First-principles data

| Formula | Space group | Case | Method | CBM effective mass [m₀] |
|---|---|---|---|---|
| C₁₄H₁₂O₈S₄ | P1̄, #2 | uniaxial [100] strain of +3.6% | DFT-LDA | 3.59 |